DFT results

When Al2In2NP3 (Cm) is calculated with vdW-DF-cx (remark: doubtful: it includes the strain energy of another functional's geometry), the ΔH_f is -0.35 eV/atom. We ran rVV10 on Zr2SSe3 (Pm) and found that its ΔH_f is -1.41 eV/atom. When Li2ScBiTe4 (P2/m) is calculated with rMS-RPBEl, the ΔH_f is -0.87 eV/atom. We ran HSE06 on Mg4ClF7 (Pm) and found that its ΔH_f is -3.37 eV/atom. We ran optPBE-vdW on CaAg2SiS3Se (P1) and found that its ΔH_f is -0.87 eV/atom. We ran PBEsol on YTiAg4 (Cmmm) and found that its ΔH_f is -0.13 eV/atom. When ordered MgCd1.5Zn0.5Sc (P-4m2) is calculated with rev-vdW-DF2, the ΔH_f is -0.29 eV/atom. When ZnY2O4 (Fd-3m) is calculated with LDA (remark: doubtful: it includes the strain energy of another functional's geometry), the ΔH_f is -3.14 eV/atom. We ran OFR2 on Ca2In (I4/mmm) and found that its ΔH_f is -0.36 eV/atom. When ordered AlP0.8Sb0.2 (Cm) is calculated with r2SCAN, the ΔH_f is -0.61 eV/atom. When MgZrZn2 (Fm-3m) is calculated with LDA, the ΔH_f is -0.18 eV/atom. We ran PBEsol on Zn3SnS4 (P4/mmm) and found that its ΔH_f is -0.46 eV/atom. When Li4CaBi2 (R-3m) is calculated with LDA (remark: doubtful: it includes the strain energy of another functional's geometry), the ΔH_f is -0.72 eV/atom. We ran PET-OMAD-S (machine-learned potential) on InGaS2 (Pmn21) and found that its ΔH_f is -0.56 eV/atom. We ran RPA@r²SCAN on Cu2Al3 (P-3m1) and found that its ΔH_f is -0.16 eV/atom. When AuCu4In2Sn (Pmm2) is calculated with PET-OMAD-S (machine-learned potential), the ΔH_f is 0.05 eV/atom. We ran r2SCAN on Li4Sr3Ge2N6 (C2/m) and found that its ΔH_f is -0.73 eV/atom. We ran HSE06 on SrMg5N2Sb2 (I4/mmm) (remark: doubtful: it includes the strain energy of another functional's geometry) and found that its ΔH_f is -0.68 eV/atom. When LaZrN2 (R-3m) is calculated with optB86b-vdW, the ΔH_f is -1.79 eV/atom. We ran optPBE-vdW on Cs2H6GeO6 (R-3) and found that its ΔH_f is -1.39 eV/atom. When Sn3Se4 (C2/m) is calculated with BEEF-vdW (remark: doubtful: it includes the strain energy of another functional's geometry), the ΔH_f is -0.35 eV/atom. We ran MACE-MPA-0 (machine-learned potential) on Zr2NbAu (P4/mmm) and found that its ΔH_f is -0.29 eV/atom. When Pb2CdSn2S5 (R-3m) is calculated with vdW-DF3-opt1 (remark: doubtful: it includes the strain energy of another functional's geometry), the ΔH_f is -0.61 eV/atom. We ran HSE06 on As3Se2 (R-3m) (remark: doubtful: it relaxed to a cell whose proportions differ from the given one's by over 8%) and found that its ΔH_f is 0.03 eV/atom.